{"formula": "a-InGaZnO₄ at a low density of 5.53 g/cm³", "case": "H atom (neighbours Zn at 1.78 Å (which has 4 O), Zn at 1.80 Å (4 O); nearest O at 2.46 and 2.51 Å) with the most spin in its sphere at interstitial H (charge 0; as H on metal; nearest metals Zn at 1.8 Å, Zn at 1.8 Å, Zn at 2.5 Å, Zn at 2.6 Å and Ga at 2.8 Å)", "xc": "r²SCAN", "remark": "a learned potential made the glass; the structure isn't a minimum in HSE06; this form is never the stable one in HSE06", "s-channel spin population in the atom's projector augmented-wave sphere [electrons]": 0.192}